Computed values

Within r²SCAN+rVV10 with PBEsol's Born charges and ε∞, the Ruddlesden–Popper (RP) compound Ca2TiO4 ((001) epilayer, in-plane strain +2%, space group P42/ncm, Ruddlesden-Popper prototype axes a ≤ b, monodomain, strain clamped, T = 0 K) (remark: this method missed its lab check) is found to have a large-signal out-of-plane permittivity over ±1 MV/cm of 17.8, a field-induced polarization perpendicular to the film at 1 MV/cm of 1.48 μC cm⁻² and an energy-storage density W at 1 MV/cm normal to the film of 0.74 J/cm³.
Within r²SCAN+rVV10 with PBEsol's Born charges and ε∞, SrTiO3 with the perovskite structure ((001) thin film, -1% in-plane biaxial strain, I4cm, pseudocubic setting with a ≤ b, single domain, clamped cell, 0 K) (remark: this method missed its lab check; functionals disagree on how polar it is; seems to include a switch that may be irreversible; the cell is polar, so this may be a frozen ferroelectric's response; omits the quantum motion that keeps real SrTiO3 non-polar) is found to have a large-signal out-of-plane permittivity over ±1 MV/cm of 273, an out-of-plane ΔP at 1 MV/cm (stiffer polarity) of 6.89 μC cm⁻² and an energy stored per unit volume at a through-thickness field of 1 MV/cm of the stiffer polarity of 3.13 J/cm³.
Within PBEsol, rutile TiO2 ((100) film strained 25% of the way to the lattice of SnO2, space group Pnn2, the ideal rutile cell's axes, single domain at 0 K and fixed strain) (remark: the same calculation in r2SCAN+rVV10 missed its lab check; functionals disagree on how polar it is; the cell is polar, so this may be a frozen ferroelectric's response; undoped rutile TiO2 comes out much too soft) is found to have a large-signal out-of-plane permittivity over ±1 MV/cm of 172, a field-induced polarization perpendicular to the film at 1 MV/cm of 15.11 μC cm⁻² and an energy-storage density W at 1 MV/cm normal to the film of 8.06 J/cm³.
the Ruddlesden–Popper (RP) compound Sr5Ti4O13 ((001) film at -2% biaxial strain, space group Ccce, the ideal Ruddlesden-Popper cell's axes a ≤ b, single domain at 0 K and fixed strain) was studied in LDA (remark: the same calculation in r2SCAN+rVV10 missed its lab check), where its large-signal out-of-plane permittivity over ±1 MV/cm equals 61.3, its field-induced polarization perpendicular to the film at 1 MV/cm equals 5.34 μC cm⁻² and its energy-storage density W at 1 MV/cm normal to the film equals 2.64 J/cm³.
anatase-type TiO2 with Ti-site co-doping by 2 Sc and 2 Sb per 8 formula units (lowest in energy of the arrangements tried, relaxed to σij = 0, P2221 space group, ideal anatase frame with a ≤ b, one domain, fixed-strain response at 0 K) was studied in LDA (remark: the same calculation in r2SCAN+rVV10 missed its lab check), where its relative permittivity εr in the b direction from the D–E chord between ±1 MV/cm equals 19.0, its P_ind along b at 1 MV/cm equals 1.59 μC cm⁻² and its stored energy density at 1 MV/cm along the b axis equals 0.79 J/cm³.
Within LDA, perovskite-type SrHfO3 in which gallium replaces 1 of the hafnium atoms and fluorine replaces 1 of the oxygen atoms in 8 formula units (stress-free P1 cell, most stable ordering found, pseudocubic frame with a ≤ b ≤ c, single-domain state at 0 K, strain held fixed) (remark: not checked against measurements) is found to have a c-axis relative permittivity between −1 and +1 MV/cm of 28.4, a polarization change ΔP along c under an applied field of 1 MV/cm of 2.43 μC cm⁻² and a stored energy density at 1 MV/cm along the c axis of 1.21 J/cm³.
a (111)-stacked superlattice of perovskite-structured SrTiO3 and SrZrO3 (1/3 cation-plane sequence, zero-stress P21/c monodomain, pseudocubic convention a ≤ b ≤ c, fixed-strain response at 0 K) was studied in LDA (remark: not checked against measurements; omits the quantum motion that keeps real SrTiO3 non-polar), where its dielectric constant κ normal to the layers, averaged over the field range ±1 MV/cm equals 44.3, its induced polarization P_ind (1 MV/cm, E ⊥ layers) equals 3.83 μC cm⁻² and its stored energy density U at 1 MV/cm along the stacking direction equals 1.92 J/cm³.
TiO2:Bi (rutile, 2 Bi_Ti + 1 V_O in 8 f.u.) (stress-free monoclinic cell (Cm), most stable ordering examined, axes of the rutile prototype with a ≤ b, constant-strain values for one domain at 0 K) was studied in LDA (remark: the same calculation in r2SCAN+rVV10 missed its lab check; the cell is polar, so this may be a frozen ferroelectric's response; undoped rutile TiO2 comes out much too soft), where its c-axis relative permittivity between −1 and +1 MV/cm equals 39.5, its induced polarization P_ind at E = 1 MV/cm (along c, stiffer polarity) equals 3.39 μC cm⁻², its dielectric energy density at 1 MV/cm along the stiffer of the ±c directions equals 1.69 J/cm³, its field-induced polarization at 1 MV/cm along c (softer field polarity) equals 3.42 μC cm⁻² and its U_stored (E = 1 MV/cm, E ∥ c, softer polarity) equals 1.71 J/cm³.
a (110)-stacked superlattice of perovskite-structured SrTiO3 and LaScO3 (1 and 1 cation planes in turn, stress-free, space group P21, pseudocubic axes a ≤ b, single domain at 0 K and fixed strain) was studied in PBEsol (remark: the same calculation in r2SCAN+rVV10 missed its lab check; the cell is polar, so this may be a frozen ferroelectric's response; omits the quantum motion that keeps real SrTiO3 non-polar), where its dielectric constant κ normal to the layers, averaged over the field range ±1 MV/cm equals 55.8, its induced polarization P_ind (1 MV/cm, E ⊥ layers) equals 4.86 μC cm⁻² and its stored energy density U at 1 MV/cm along the stacking direction equals 2.41 J/cm³.
Within r²SCAN+rVV10 with PBEsol's Born charges and ε∞, a TiO2/SnO2 superlattice (rutile phase, (001) stacking) (1 and 3 cation planes in turn, stress-free, space group Cmmm, the ideal rutile cell's axes a ≤ b, single domain at 0 K and fixed strain) (remark: this method missed its lab check; undoped rutile TiO2 comes out much too soft) is found to have a dielectric constant κ normal to the layers, averaged over the field range ±1 MV/cm of 18.7, an induced polarization P_ind (1 MV/cm, E ⊥ layers) of 1.57 μC cm⁻² and a stored energy density U at 1 MV/cm along the stacking direction of 0.79 J/cm³.
Within r²SCAN+rVV10 with PBEsol's Born charges and ε∞, rutile-type TiO2 with 1 Si substituted for Ti per 8 formula units ((001) film at +2% biaxial strain, space group C2, the ideal rutile cell's axes a ≤ b, single domain at 0 K and fixed strain) (remark: this method missed its lab check; functionals disagree on how polar it is; the cell is polar, so this may be a frozen ferroelectric's response; undoped rutile TiO2 comes out much too soft) is found to have a large-signal out-of-plane permittivity over ±1 MV/cm of 93.9, a field-induced polarization perpendicular to the film at 1 MV/cm of 8.22 μC cm⁻² and an energy-storage density W at 1 MV/cm normal to the film of 4.09 J/cm³.
a (110) superlattice of perovskite SrTiO3 and BaTiO3 (1 and 1 cation planes in turn, stress-free, space group Pm, pseudocubic axes a ≤ b, single domain at 0 K and fixed strain) was studied in PBEsol (remark: the same calculation in r2SCAN+rVV10 missed its lab check; the cell is polar, so this may be a frozen ferroelectric's response; omits the quantum motion that keeps real SrTiO3 non-polar), where its dielectric constant κ normal to the layers, averaged over the field range ±1 MV/cm equals 74.7, its polarization induced by 1 MV/cm (normal to the layers, in the stiffer sense) equals 4.98 μC/cm², its energy density stored at 1 MV/cm (normal to the layers, in the stiffer sense) equals 2.37 J/cm³, its polarization induced by 1 MV/cm (normal to the layers, in the softer sense) equals 8.08 μC/cm² and its energy density stored at 1 MV/cm (normal to the layers, in the softer sense) equals 4.58 J/cm³.
Within LDA, TiO2:Al (rutile, 2 Al_Ti + 1 V_O in 24 f.u.) (lowest arrangement found, stress-free, space group Amm2, the ideal rutile cell's axes a ≤ b, single domain at 0 K and fixed strain) (remark: the same calculation in r2SCAN+rVV10 missed its lab check; functionals disagree on whether it's polar; the cell is polar, so this may be a frozen ferroelectric's response; undoped rutile TiO2 comes out much too soft) is found to have a c-axis relative permittivity between −1 and +1 MV/cm of 195, a polarization change ΔP along c under an applied field of 1 MV/cm of 17.22 μC cm⁻² and a stored energy density at 1 MV/cm along the c axis of 7.32 J/cm³.
N-substituted TiO2 (rutile phase, 2 N replacing O, 1 O vacancy, 16 f.u. cell) (stress-free monoclinic cell (Cm), most stable ordering examined, axes of the rutile prototype with a ≤ b, constant-strain values for one domain at 0 K) was studied in LDA (remark: the same calculation in r2SCAN+rVV10 missed its lab check; the cell is polar, so this may be a frozen ferroelectric's response; undoped rutile TiO2 comes out much too soft), where its c-axis relative permittivity between −1 and +1 MV/cm equals 238, its induced polarization P_ind at E = 1 MV/cm (along c, stiffer polarity) equals 16.99 μC cm⁻², its dielectric energy density at 1 MV/cm along the stiffer of the ±c directions equals 7.06 J/cm³, its field-induced polarization at 1 MV/cm along c (softer field polarity) equals 25.03 μC cm⁻² and its U_stored (E = 1 MV/cm, E ∥ c, softer polarity) equals 9.98 J/cm³.
Within PBEsol, a (001)-stacked superlattice of perovskite-structured SrTiO3 and SrZrO3 (1 and 1 cation planes in turn, stress-free, space group Pc, pseudocubic axes a ≤ b, single domain at 0 K and fixed strain) (remark: the same calculation in r2SCAN+rVV10 missed its lab check; the cell is polar, so this may be a frozen ferroelectric's response; omits the quantum motion that keeps real SrTiO3 non-polar) is found to have a dielectric constant κ normal to the layers, averaged over the field range ±1 MV/cm of 57.8, a polarization induced by 1 MV/cm (normal to the layers, in the stiffer sense) of 4.91 μC/cm², an energy density stored at 1 MV/cm (normal to the layers, in the stiffer sense) of 2.44 J/cm³, a polarization induced by 1 MV/cm (normal to the layers, in the softer sense) of 5.14 μC/cm² and an energy density stored at 1 MV/cm (normal to the layers, in the softer sense) of 2.61 J/cm³.
rutile TiO2 with 1 Ca for Ti and 2 F for O in 8 formula units (lowest arrangement found, stress-free, space group P1, the ideal rutile cell's axes a ≤ b, single domain at 0 K and fixed strain) was studied in PBEsol (remark: the same calculation in r2SCAN+rVV10 missed its lab check; the cell is polar, so this may be a frozen ferroelectric's response; undoped rutile TiO2 comes out much too soft), where its c-axis relative permittivity between −1 and +1 MV/cm equals 75.6, its induced polarization P_ind at E = 1 MV/cm (along c, stiffer polarity) equals 6.27 μC cm⁻², its dielectric energy density at 1 MV/cm along the stiffer of the ±c directions equals 3.07 J/cm³, its field-induced polarization at 1 MV/cm along c (softer field polarity) equals 6.94 μC cm⁻² and its U_stored (E = 1 MV/cm, E ∥ c, softer polarity) equals 3.53 J/cm³.
perovskite SrTiO3 ((111) film clamped to the lattice of SrVO3, space group P-1, pseudocubic axes a ≤ b ≤ c, single domain at 0 K and fixed strain) was studied in r²SCAN+rVV10 with PBEsol's Born charges and ε∞ (remark: this method missed its lab check; omits the quantum motion that keeps real SrTiO3 non-polar), where its large-signal out-of-plane permittivity over ±1 MV/cm equals 223, its field-induced polarization perpendicular to the film at 1 MV/cm equals 19.66 μC cm⁻² and its energy-storage density W at 1 MV/cm normal to the film equals 7.33 J/cm³.
Within r²SCAN+rVV10 with PBEsol's Born charges and ε∞, rutile TiO2 ((001) film clamped to the lattice of IrO2, space group P42/mnm, the ideal rutile cell's axes a ≤ b, single domain at 0 K and fixed strain) (remark: this method missed its lab check; undoped rutile TiO2 comes out much too soft) is found to have a large-signal out-of-plane permittivity over ±1 MV/cm of 227, a field-induced polarization perpendicular to the film at 1 MV/cm of 20.00 μC cm⁻² and an energy-storage density W at 1 MV/cm normal to the film of 9.57 J/cm³.
Within PBEsol, a rutile TiO2 supercell (8 formula units) with 1 Mg substituting for Ti and 2 F for O (lowest arrangement found, stress-free, space group C2/m, the ideal rutile cell's axes a ≤ b, single domain at 0 K and fixed strain) (remark: the same calculation in r2SCAN+rVV10 missed its lab check; undoped rutile TiO2 comes out much too soft) is found to have a relative permittivity εr in the b direction from the D–E chord between ±1 MV/cm of 122, a P_ind along b at 1 MV/cm of 10.75 μC cm⁻² and a stored energy density at 1 MV/cm along the b axis of 4.09 J/cm³.
rutile TiO2 with 2 Al for Ti and 1 O vacancy in 16 formula units (lowest arrangement found, (101) film at +1% biaxial strain, space group P1, the ideal rutile cell's axes, single domain at 0 K and fixed strain) was studied in LDA (remark: the same calculation in r2SCAN+rVV10 missed its lab check; the rutile cell can't hold a distortion that may lower it; for one orientation of the dopants; the cell is polar, so this may be a frozen ferroelectric's response; undoped rutile TiO2 comes out much too soft), where its large-signal out-of-plane permittivity over ±1 MV/cm equals 192, its out-of-plane ΔP at 1 MV/cm (stiffer polarity) equals 14.95 μC cm⁻² and its energy stored per unit volume at a through-thickness field of 1 MV/cm of the stiffer polarity equals 5.53 J/cm³.
TiO2:Al (rutile, 2 Al_Ti + 1 V_O in 8 f.u.) (film orientation: (101), biaxial strain: +2%, configuration: lowest-energy found, space group: P1, axes: ideal rutile, single domain, T: 0 K, strain fixed) was studied in LDA (remark: the same calculation in r2SCAN+rVV10 missed its lab check; undoped rutile TiO2 comes out much too soft), where its large-signal out-of-plane permittivity over ±1 MV/cm equals 61.5, its out-of-plane ΔP at 1 MV/cm (stiffer polarity) equals 5.26 μC cm⁻² and its energy stored per unit volume at a through-thickness field of 1 MV/cm of the stiffer polarity equals 2.57 J/cm³.
Within LDA, SmScO3 with the perovskite structure (Pnma, relaxed to zero stress, pseudocubic a ≤ b ≤ c, monodomain, T = 0 K, strain held fixed) (remark: not checked against measurements) is found to have an a-axis relative permittivity between −1 and +1 MV/cm of 24.3, an induced polarization along the a axis at E = 1 MV/cm of 2.06 μC cm⁻² and a volumetric energy density on charging to 1 MV cm⁻¹ along a of 1.03 J/cm³.
Within PBEsol, anatase TiO2 with 2 Ti replaced by Sn in a supercell of 8 formula units (single SQS cell of C2/m symmetry, stress-free lattice, ideal anatase axes chosen so that a ≤ b, single domain, mechanically clamped response at 0 K) (remark: the same calculation in r2SCAN+rVV10 missed its lab check) is found to have an a-axis relative permittivity between −1 and +1 MV/cm of 59.7, an induced polarization along the a axis at E = 1 MV/cm of 5.20 μC cm⁻² and a volumetric energy density on charging to 1 MV cm⁻¹ along a of 2.52 J/cm³.
Within PBEsol, rock-salt-structured MgO with Mg-site Ca substitution (8 in 16 f.u.) (single SQS realization, relaxed to zero stress then held at constant strain, P1 symmetry, a ≤ b ≤ c in the pseudocubic frame, monodomain state at 0 K) (remark: not checked against measurements; r2SCAN+rVV10 misses the rise in permittivity seen in real (Be,Mg)O films) is found to have an a-axis relative permittivity between −1 and +1 MV/cm of 26.6, a field-induced polarization along a at 1 MV/cm (stiffer sense) of 2.17 μC cm⁻², a volumetric energy density on charging to 1 MV cm⁻¹ in the dielectrically stiffer sense along a of 1.05 J/cm³, a field-induced polarization along a at 1 MV/cm (softer sense) of 2.37 μC cm⁻² and an energy-storage density W at E = 1 MV/cm (E ∥ a, softer sense) of 1.17 J/cm³.